Simulation summary

Ba7B30 [P4/mmm], face: (1 1 5) / r2SCAN+rVV10 / {115} Wulff area fraction: 0.0 %